First-principles data

Compound & Method & Remark & Result & observed \\
\hline
Pm-3m TmMg(111) on Cmce Ba5Sb4(201) & r2SCAN+rVV10 with HSE06 band edges & this method failed a lab check: a barrier's change between two metals on one substrate; 4f levels left out & n-type Schottky barrier height 0.27 eV; p-type Schottky barrier height 0.44 eV & - \\
Zn(0001) on Zr-ended SrZrO3(101) (orthorhombic perovskite structure) & r2SCAN+rVV10 with HSE06 band edges & - & n-type Schottky barrier height 1.97 eV & - \\
Cd$_2$SeTe(110) contacted by Ag$_3$Sb & r2SCAN with HSE06 band edges & this method failed its lab check & n-type Schottky barrier height 0.06 eV; p-type Schottky barrier height 1.04 eV & - \\
c-BN(001) contacted by NbIr$_3$ & r2SCAN with HSE06 band edges & this method failed its lab check & n-type Schottky barrier height 3.65 eV; p-type Schottky barrier height 2.13 eV & - \\
P4/mmm FePt(100)/P4$_2$/nmc HfO$_2$(001) contact & r2SCAN+rVV10 with HSE06 band edges & this method failed a lab check: a barrier's change between two metals on one substrate & n-type Schottky barrier height 1.61 eV; p-type Schottky barrier height 4.70 eV & - \\
TiSe$_2$/monolayer phosphorene contact & r2SCAN+rVV10 with HSE06 band edges & this method failed a lab check: a barrier's change between two contacts, against spectra & n-type Schottky barrier height 1.261 eV; p-type Schottky barrier height 0.256 eV & - \\
6H-SiC(0001) contacted by NbH$_2$ & r2SCAN with HSE06 band edges & this method failed its lab check & n-type Schottky barrier height 0.47 eV; p-type Schottky barrier height 2.44 eV & - \\
monolayer MoSSe (Se side down) on Cd(0001) & r2SCAN+rVV10 with HSE06 band edges & this method failed a lab check: a barrier's change between two contacts, against spectra & n-type Schottky barrier height 0.507 eV; p-type Schottky barrier height 1.441 eV & - \\
P6$_3$/mmc Zr(0001)/I$\bar{4}$2m Cu$_2$WS$_4$(001) contact & r2SCAN+rVV10 with HSE06 band edges & this method failed a lab check: a barrier's change between two metals on one substrate & n-type Schottky barrier height 0.82 eV; p-type Schottky barrier height 1.48 eV & - \\
amorphous Si0.6Hf0.4O2 on monolayer WS2 & r2SCAN with hybrid band edges & a learned potential made the glass; this method failed its lab check & conduction-band edge of Si$_{0.6}$Hf$_{0.4}$O$_2$ above that of WS$_2$ 1.982 eV; valence-band edge of WS$_2$ above that of Si$_{0.6}$Hf$_{0.4}$O$_2$ 3.908 eV & - \\
Fd-3m LiZn(110) on Ia-3 Lu2O3(110) & r2SCAN+rVV10 with HSE06 band edges & this method failed a lab check: a barrier's change between two metals on one substrate & n-type Schottky barrier height 1.84 eV; p-type Schottky barrier height 3.88 eV & - \\
monolayer WS2 on TiSe2 & r2SCAN+rVV10 with HSE06 band edges & this method failed a lab check: a barrier's change between two contacts, against spectra & n-type Schottky barrier height 1.587 eV; p-type Schottky barrier height 0.479 eV & - \\
W(110)/β-gallia-type Al$_2$O$_3$(100) stack & r2SCAN+rVV10 with HSE06 band edges & - & n-type Schottky barrier height 2.36 eV & W on Al2O3: Schottky barrier for electrons = 3.9 eV (film, STM hot-electron injection) \\
P6/mmm YSi$_2$(10$\bar{1}$0)/R$\bar{3}$m NaHoS$_2$(10$\bar{1}$4) contact & r2SCAN+rVV10 with HSE06 band edges & this method failed a lab check: a barrier's change between two metals on one substrate; 4f levels left out & n-type Schottky barrier height 0.90 eV; p-type Schottky barrier height 2.21 eV & - \\
IrSn2 on O-terminated diamond(110) & r2SCAN with HSE06 band edges & this method failed its lab check & n-type Schottky barrier height 3.66 eV; p-type Schottky barrier height 1.64 eV & - \\
R$\bar{3}$m PdCoO$_2$(0001)/P4/mmm Ca$_3$BN$_3$(110) contact & r2SCAN+rVV10 with HSE06 band edges & this method failed a lab check: a barrier's change between two metals on one substrate & n-type Schottky barrier height -0.04 eV; p-type Schottky barrier height 1.33 eV & - \\
P4/mmm MnPt(110)/Cmcm La$_3$TaO$_7$(100) contact & r2SCAN+rVV10 with HSE06 band edges & this method failed a lab check: a barrier's change between two metals on one substrate & n-type Schottky barrier height 2.23 eV; p-type Schottky barrier height 2.69 eV & - \\
4H-SiC(0001) contacted by RhSn & r2SCAN with HSE06 band edges & this method failed its lab check & n-type Schottky barrier height 1.40 eV; p-type Schottky barrier height 1.73 eV & - \\
P6$_3$/mmc Hf(0001)/P3$_2$21 SiO$_2$(10$\bar{1}$0) contact & r2SCAN+rVV10 with HSE06 band edges & this method failed a lab check: a barrier's change between two metals on one substrate & n-type Schottky barrier height 2.56 eV; p-type Schottky barrier height 5.30 eV & - \\
YSb on AlAs(110) & r2SCAN with HSE06 band edges & this method failed a lab check: a barrier's change between two contacts on one III–V crystal; this method failed a lab check: a barrier's change between two nitrides or other such compounds on Si or Ge & n-type Schottky barrier height 0.84 eV; p-type Schottky barrier height 1.15 eV & - \\
AlP(001) contacted by Zr & r2SCAN with HSE06 band edges & this method failed a lab check: a barrier's change between two contacts on one III–V crystal; this method failed a lab check: a barrier's change between two nitrides or other such compounds on Si or Ge & n-type Schottky barrier height 0.40 eV; p-type Schottky barrier height 1.85 eV & - \\
GaSb(110) contacted by Ti$_4$P$_3$ & r2SCAN with HSE06 band edges & this method failed its lab check & n-type Schottky barrier height 0.42 eV; p-type Schottky barrier height 0.11 eV & - \\
Pm$\bar{3}$m TbMg(100)/Pmn2$_1$ Cu$_2$CdSiS$_4$(010) contact & r2SCAN+rVV10 with HSE06 band edges & this method failed a lab check: a barrier's change between two metals on one substrate; 4f levels left out & n-type Schottky barrier height 1.12 eV; p-type Schottky barrier height 1.24 eV & - \\
amorphous Y0.9Al0.1O1.5 on GaAs & r2SCAN with hybrid band edges, after melting in r2SCAN & this method failed its lab check & conduction-band edge of Y$_{0.9}$Al$_{0.1}$O$_{1.5}$ above that of GaAs 1.904 eV; valence-band edge of GaAs above that of Y$_{0.9}$Al$_{0.1}$O$_{1.5}$ 2.707 eV & - \\